Calculated properties

Calculations on the gas-phase dissociative ionization e⁻ + ZnCl(dmp) → ZnCl + dmp⁺ (rearranged) + 2 e⁻ (dmp: 3-dimethylaminopropyl) with PBE0-D3(BJ)//ωB97X-D3(BJ) (remark: not checked against measurements) yield a thermochemical threshold energy at 0 K of 8.48 eV.
Calculations on the capture of a free electron by vapor-phase GeH₂(CF₃) with dissociation to GeH₂⁻ + CF₃ with r2SCAN-D4//ωB97X-D3(BJ) (remark: not checked against measurements) yield a thermochemical threshold energy at 0 K of 0.83 eV.
Calculations on the gas-phase dissociative electron attachment e⁻ + TiO(OH)2 → TiO(OH)⁻ + OH with PBE0-D3(BJ)//ωB97X-D3(BJ) (remark: not checked against measurements; a ground state's spin is unsure) yield a thermochemical threshold energy at 0 K of 3.97 eV.
Calculations on the gas-phase dissociative ionization e⁻ + MoCl4(OiPr) → MoCl4⁺ + OiPr + 2 e⁻ with r2SCAN-D4//ωB97X-D3(BJ) (remark: not checked against measurements) yield a thermochemical threshold energy at 0 K of 11.08 eV.
With ωB97M-V//ωB97X-D3(BJ), we obtain for dissociative electron attachment to gas-phase SiFBr₂ yielding SiFBr⁻ + Br (remark: not checked against measurements) a thermochemical threshold energy at 0 K of 1.03 eV.
Calculations on the gas-phase dissociative electron attachment e⁻ + HfCp2F → HfCpF⁻ + Cp with B2GP-PLYP-D3(BJ)//ωB97X-D3(BJ) (remark: not checked against measurements) yield a thermochemical threshold energy at 0 K of 4.04 eV.
With B2GP-PLYP-D3(BJ)//ωB97X-D3(BJ), we obtain for the gas-phase ion-pair formation e⁻ + MoMe(CO)2 → MoMe(CO)⁻ + CO⁺ + e⁻ (remark: not checked against measurements; a ground state's spin is unsure) a thermochemical threshold energy at 0 K of 15.29 eV.
With r2SCAN-D4//ωB97X-D3(BJ), we obtain for the gas-phase dissociative electron attachment e⁻ + AlMe2(hfac) → AlMe2 + hfac⁻ (hfac: hexafluoroacetylacetonato) (remark: not checked against measurements) a thermochemical threshold energy at 0 K of 1.87 eV.